{"compound": "S-site Te in free-standing 1T-ZrS2 single layer", "method": "dielectric-dependent range-separated hybrid r²SCAN", "remark": "such values missed their lab check", "(2+/0) defect level above the top of the valence band [eV]": 0.68, "(2+/0) defect level below the bottom of the conduction band [eV]": 2.18, "(+2/0) charge transition level relative to the vacuum level [eV]": -6.82}
{"compound": "the reaction CCHCHCC* → CHCHCC* + C* on Mo/N-terminated β-Mo2N(001)", "method": "harmonic transition-state theory on rev-vdW-DF2", "remark": "this method missed its lab check on barriers", "200 °C forward rate constant, log10(k/s⁻¹)": 4.2, "300 °C forward rate constant, log10(k/s⁻¹)": 5.6, "400 °C forward rate constant, log10(k/s⁻¹)": 6.6, "log10 of the site-normalized backward rate constant in s⁻¹ at unit coverages, 300 °C": 1.3}
{"compound": "OH-terminated a-MoO3 (4.1 OH/nm²) as a model for molybdenum native oxide", "system": "reaction O-H* + MoO2Cl2 → O-MoO2Cl* + HCl at a full inhibitor layer of (dimethylamino)trimethylsilane (bound by SiMe3(NMe2) + H* → SiC3H9* + C2H7N; 2.7 per nm²), less one molecule per cell,, supercell area 1.46 nm², p_gas = 10 Pa", "method": "transition-state theory on r²SCAN+rVV10", "remark": "not checked against measurements; a structure isn't fully relaxed; from a constrained structure, not a true saddle; one patch of a glass that a learned potential made; with estimated vibrations", "log10 of the net turnover frequency in s⁻¹ at 250 °C, neglecting competing reactions": 0.9, "log10 of the net turnover frequency in s⁻¹ at 400 °C, neglecting competing reactions": 0.6, "log10 of the net turnover frequency in s⁻¹ at 550 °C, neglecting competing reactions": 0.4}
{"compound": "non-crystalline MgSiO3", "system": "reaction Mg-O + H2O → Mg-OH + H-O of one molecule with one Mg-O bond, at one 1.99 Å bond picked as typical, with the attacked Mg bonded to 5 O, and the leaving O to 1 Si and 2 Mg at angles of 121° and 145° to the bond, before the molecule comes", "method": "r²SCAN+rVV10", "remark": "a learned potential made the glass", "net charge on the attacked Mg by Bader partitioning [e]": 1.71, "Bader charge of the leaving oxygen [e]": -1.63}
{"compound": "C_i near the SiO2/4H-SiC interface on the polar c-plane faces", "system": "depth 4.2 Å in 4H-SiC, interface 1, (0001) Si-face 4H-SiC against SiO2, 1 C + 2 Si coordinated (charge +2), 1 C + 3 Si coordinated (charge -2)", "method": "HSE", "remark": "one site in one model; its depth differs with its charge", "net spin polarization N↑ − N↓ in charge state -1 [μ_B]": 1, "shortest interatomic distance from the C atom to a bonded neighbor, C, charge state -1 [angstrom]": 1.421, "q_IAO(C), charge state -1 [e]": -0.87, "maximum on-site spin moment from Hirshfeld partitioning, on C, charge state -1 [μ_B]": 0.44}
{"compound": "hydroxylated monoclinic HfO2(-111) surface with terminal and bridging OH densities of 2.3 and 2.3 nm⁻², respectively", "system": "reaction O-MoCl4* + H2O → O-MoCl3(OH)* + HCl (co-reactant's ligand exchange; following O-H* + MoCl5 → O-MoCl4* + HCl; the grafted Mo is bonded to two O of the surface), slab model with a 1.31 nm² lateral cell", "method": "r²SCAN+rVV10", "R(H-Cl) in the transition-state geometry, new bond [angstrom]": 1.85, "R(Mo-O) in the transition-state geometry, new bond [angstrom]": 2.12, "transition-state interatomic distance of the O–H bond broken in the reaction [angstrom]": 1.04, "transition-state interatomic distance of the Mo–Cl bond broken in the reaction [angstrom]": 3.18, "lower limit of the transition-state imaginary frequency [cm^-1]": 102}
{"compound": "amorphous ternary oxide containing gallium and zinc in a mole ratio of 1 to 1", "system": "O atom (bonded to 2 Ga and 2 Zn; 2.68 Å from the defect) at an O vacancy (charge 0; the missing O was bonded to 3 Ga; nearest metals Ga at 1.5 Å, Ga at 1.7 Å, Ga at 2.7 Å, Zn at 3.1 Å and Zn at 3.2 Å)", "method": "HSE06 on r²SCAN geometries", "remark": "such values missed their lab check; a learned potential made the glass", "NQCC C_Q for ¹⁷O [MHz]": -1.83}
{"compound": "amorphous 2:1:1 indium-gallium-zinc oxide", "system": "Zn atom (bonded to 5 O; to 4 O without the defect; 2.62 Å from the defect) at interstitial H (charge -1; as a hydroxyl; nearest metals Ga at 2.3 Å, Ga at 2.4 Å, Zn at 2.6 Å, Zn at 2.6 Å and Zn at 2.6 Å)", "method": "r²SCAN", "remark": "not checked against measurements; a learned potential made the glass; it may ionize in a larger cell; metals trap two of the electrons, and in HSE06 such forms are almost never as stable as charge +1; without the cell's charged background, about 0.2 eV higher per unit of positive charge; with the core hole its sign may differ", "initial-state Zn 1s core-level binding energy shift relative to the Zn average in the defect-free film [eV]": -0.04, "initial-state chemical shift of the Zn 1s XPS binding energy from the same atom's defect-free value [eV]": -0.21}